When tetragonal AuCdSb in P4/nmm is calculated with DFT (LDA), the electronic density of states at the Fermi level N(EF) is 0.313 states/eV per atom.
We ran DFT-r2SCAN on TaMoC2 in R-3m and found that its electronic density of states at the Fermi level N(EF) is 0.415 states/eV per atom and its mean Fermi speed is 6.376 10⁵ m/s.
We ran DFT-PBE on hexagonal ReMoTe4 in P-6m2 (at 4 GPa) (remark: doubtful) and found that its electronic density of states at the Fermi level N(EF) is 0.690 states/eV per atom.
When tetragonal NbTiBa2O6 in P4/mmm (-1% uniaxial strain parallel to [100]) is calculated with DFT-PBE, the electronic density of states at the Fermi level N(EF) is 0.211 states/eV per atom, the strain energy is 1.192 meV/atom and the applied uniaxial stress (σ > 0 for tension) is -2.638 GPa.